{"compound": "β-Si3N4", "space_group": "P63/m", "system": "Si on N's site next to interstitial O, charge 0, spin 1/2, on the N site with 3 Si at a mean 1.74 Å, about C1 symmetry, nucleus: N with 3 Si at 1.72 to 1.75 Å, 3.33 Å from the atom with the most spin", "method": "r2SCAN on HSE06 geometries", "remark": "this charge is never the stable one; in a test radical the isotropic part was over 25% off the all-electron value", "a_iso(¹⁴N) [MHz]": 4.70, "¹⁴N anisotropic hyperfine constant b (A∥ = a + 2b) [MHz]": 1.34}
{"compound": "wurtzite GaN", "system": "Li_Ga center, charge -1, spin 1/2, about C3v symmetry, nucleus: N with 3 Ga at 1.94 Å, with the most spin", "method": "r2SCAN on HSE06 geometries", "remark": "in a test radical the isotropic part was over 25% off the all-electron value", "a_iso(¹⁴N) [MHz]": 50.2, "¹⁴N anisotropic hyperfine constant b (A∥ = a + 2b) [MHz]": 33.5}
{"compound": "wurtzite AlN", "space_group": "P63mc", "system": "vacancy of N, charge 0, spin 1/2, about Cs symmetry, nucleus: N with 4 Al at 1.88 to 1.90 Å, 3.59 Å from the atom with the most spin, mean of 2 alike", "method": "HSE06 hybrid DFT", "a_iso(¹⁴N) [MHz]": 9.13, "¹⁴N anisotropic hyperfine constant b (A∥ = a + 2b) [MHz]": 1.07, "¹⁴N nuclear quadrupole coupling constant [MHz]": 0.19, "nuclear quadrupole coupling asymmetry η": 0.79, "site spin magnetisation (Voronoi-cell integration) [electrons]": 0.024, "local s-channel spin population (PAW-sphere projection) [electrons]": 0.003}